Simulation summary

C in Fd-3m, Y on C's site, charge -1 by GGA-PBEsol (remark: from a small supercell, whose images affect the defect strongly) -> nearest-neighbor Y–C distance (4 C atoms) 1.97 angstrom, k_stretch(Y–C) for the 4 nearest C atoms 28.2 eV/Å²
4H-SiC in P63mc, Y on Si's site, 4H polytype, quasi-cubic (k) Si site, charge -1 by HSE (remark: from a small supercell, whose images affect the defect strongly) -> nearest-neighbor Y–C distance (3 C atoms) 2.18 angstrom, k_stretch(Y–C) for the 3 nearest C atoms 13.2 eV/Å², 4th shortest Y–C interatomic distance 2.22 angstrom, bond-stretching force constant k between Y and its 4th closest C atom 11.2 eV/Å²